crystal & space group & theory & remark & mixing enthalpy with respect to I4/mcm NaAlSe$_{2}$ and I4/mcm NaGaSe$_{2}$ [meV per atom] \\
\hline
Na2AlGaSe4 & I-42m & WC & doubtful: it includes the strain energy of another functional's geometry & 1.081 \\